At the DFT-LDA level, Ru8Al15Sb (C2) shows a largest atomic spin magnetic moment of 0.000 Bohr magnetons.
According to HISS, In₆Ga₂Bi (C2/m, #12) (remark: doubtful) has a near-Fermi-level density of states (DOS, window half-width ≈ 0.2 eV) of 0.375 states/eV per atom.
According to SOGGA11, the Fe(Co) defect (next to 4 Co and 8 Pt) in Co₅Pt₃Pd₂ (P4/mmm, #123) (doped with 4% iron) has a near-Fermi-level density of states (DOS, window half-width ≈ 0.4 eV) of 1.277 states/eV per atom, an electron spin polarization in an energy window around EF of -58.70 %, a net spin magnetisation per cell of 55.07 Bohr magnetons and a largest atomic spin magnetic moment of 2.865 Bohr magnetons.
According to DFT-LDA, the (10-10) surface of Y3Rh2NiIn3 (P-62m) (19.3 Å film) has an electron work function of 3.12 eV.
At the optB88-vdW level, the Si(As) defect (site 3 of 3) in Al₅BN₃As₃ (P3m1, #156) (1/12 substitution) (remark: doubtful: it includes the strain energy of another functional's geometry) shows a substitution energy E_sub of 0.82 eV.
At the DFT (PBEsol) level, the Mg(In) defect in InSnSb (P3m1, #156) (1/9 substitution) (remark: doubtful) shows a substitution energy E_sub of -0.27 eV.
According to PBEsol+DMFT, a 2D sheet of NbFeS₅ (P2₁/m, #11) (thickness 1 layer) has a max. long-lived d moment (PM state) of 1.177 Bohr magnetons, an instantaneous d-shell moment (maximum over sites) of 1.961 Bohr magnetons and a quasiparticle mass renormalisation of 2.259.
At the HSE06 hybrid DFT level, the Ga(Al) (q = 0) defect (site 4 of 4) in Ga₄Al₄AsSb₇ (P1, #1) (simulation box of 32 atoms) shows a calculated max. energy gap near EF of 0.961 eV and a calculated highest occupied to lowest unoccupied eigenvalue gap of 0.961 eV.
According to HSE06 hybrid DFT, a (001) film of CoNi2Al2 (about 7 Å thick (on the ordered crystal's own axes), with Pt for the outermost Ni) has a calculated E_gap of 0.00 eV.
At the vdW-DF2 level, CaCu₄Si₃ (P4/mmm, #123) shows a near-Fermi-level density of states (DOS, window half-width ≈ 0.4 eV) of 0.365 states/eV per atom.
According to r2SCAN meta-GGA, a PbSnPo₂(10-10) slab (R-3m, #166) (8.0 Å thick) has an electron affinity (EA) of 4.01 eV.
According to HSE06 hybrid DFT, the Ge(Si) defect in CaMnRuSi₂ (I-4m2, #119) (1/10 substitution) (remark: doubtful: it includes the strain energy of another functional's geometry) has a substitution energy E_sub of 0.17 eV.
At the r2SCAN meta-GGA level, HfAu5 (Cmmm) shows a near-Fermi-level density of states (DOS, window half-width ≈ 0.2 eV) of 0.413 states/eV per atom.
According to r2SCAN meta-GGA, TaV₂Ge₆ (C222, #21) has a unit-cell parameter a of 4.869 Å, a b of 8.377 Å and a cell length c of 6.624 Å.
According to HISS, a Ti₂V₂GaS₈(1 1 0) slab (Imm2, #44) (14.5 Å thick) (remark: doubtful: it includes the strain energy of another functional's geometry) has a γ_surf of 0.32 J m⁻².
According to r2SCAN meta-GGA, lacunar spinel V₄AlS₈ (F-43m, #216) (remark: doubtful: the cells may be in different spin or electronic states, so their differences needn't come from the stated change) has a near-Fermi-level density of states (DOS, window half-width ≈ 0.4 eV) of 0.653 states/eV per atom.
At the HSE06 hybrid DFT level, a Rb₂PdO₂(0 1 0) slab (Cmc2₁, #36) (22.3 Å thick) shows an IP of 2.46 eV.
At the HSE06 hybrid DFT level, a Pb₄CdSTe₄(11-20) slab (R-3m, #166) (8.8 Å thick) shows an average nearest-neighbour interatomic distance of 2.892 Å, a film thickness t from the outermost nuclear positions of 7.659 Å and a minimum interatomic distance of 2.712 Å.
At the HSE06+D3 level, a 2D sheet of Sr₂SnI₆ (C2/m, #12) (thickness 1 layer) shows an IP of 6.62 eV.
At the MACE-MPA-0 (machine-learned potential) level, the In(Ga) (q = 0) defect in CuInGa₄O₈ (F-43m, #216) (vs. pure elements, 28 atoms/cell) shows an energy of formation of 1.11 eV.
At the DFT (PBEsol) level, BaAgBiTe3 (P21/m) shows a V/N of 33.3 A^3/atom.
At the HSE06 hybrid DFT level, a FeIr₂Pd(11-20) slab (R-3m, #166) (4.0 Å thick) shows a near-Fermi-level density of states (DOS, window half-width ≈ 0.2 eV) of 0.506 states/eV per atom, an electron spin polarization in an energy window around EF of 12.49 % and a largest atomic spin magnetic moment of 3.482 Bohr magnetons.
According to MACE-MPA-0 (machine-learned potential), Zr₂TiPt₂Ni (P2₁/m, #11) has a θD^el of 248.4 K.
According to PET-OMAD-S (machine-learned potential), a beta-silyl rubidium(0 0 1) slab (13.2 Å thick) has a γ_surf of 0.15 J m⁻².